r2SCAN+rVV10 gives cadmium incorporated on the indium sublattice (Cd<sub>In</sub>) in ClHgIn (No. 139) (sublattice concentration 1/10) a DOS near E<sub>F</sub> (about ±0.4 eV) of 0.120 states/eV per atom.